DFT results

cubic CdS [No. 216], fluorine interstitial defect (Fᵢ)
functional: DD-RSH-CAM
nearest-neighbour F–S distance, charge state +1: 1.62 Å
nearest-neighbour F–Cd distance, charge state -1: 2.35 Å

3R-MoS₂ [No. 160], fluorine interstitial defect (Fᵢ)
functional: DD-RSH-CAM
nearest-neighbour F–S distance, charge state +1: 1.53 Å